DFT results

Crystal	Symmetry	System	Method	Result
Ag2ScInO4	P-3m1, #164	T = 600 K	DFT-r2SCAN	lattice thermal conductivity 9.1 W/m·K; phonon thermal conductivity of the isotopically pure crystal 9.1 W/m·K; lattice thermal conductivity at a grain size of 100 nm 6.4 W/m·K; phononic thermal diffusivity 3.3 mm²/s; isochoric heat capacity Cv 2.75 MJ/(m³ K); heat-capacity-weighted mean anharmonic linewidth relative to frequency (%) 8.0
Hf(SeO3)2	P21/c, #14	n-type carriers	r2SCAN + spin-orbit coupling	Seebeck coefficient (1e+18 cm⁻³ doping, 600 K) -664 μV/K; Seebeck coefficient (1e+19 cm⁻³ doping, 600 K) -467 μV/K; Seebeck coefficient (1e+20 cm⁻³ doping, 600 K) -275 μV/K; Seebeck coefficient (1e+21 cm⁻³ doping, 600 K) -119 μV/K